Calculated properties

Task: estimate the ωB97M(2)//PBE0-D3(BJ) result for the gas-phase reaction cyclo[C(CHCHO)CHCHCHCH] → cyclo[C(CHCO)CHCHCHCH] + H.
Answer: reaction enthalpy at 298 K 310.8 kJ/mol

Q: What does HSE06 give for Al-site Hf paired with a missing Al atom (HfAl–VAl) in theta-Al₂O₃ (charge -1, spin 1/2, on the Al site with 4 O at a mean 1.77 Å and the Al site with 6 O at a mean 1.93 Å, about Cs symmetry, nucleus: Hf with 6 O at 1.98 to 2.17 Å, part of the defect, 6.58 Å from the atom with the most spin)?
A: The net spin on the atom (in its Voronoi cell) is 0.000 electrons.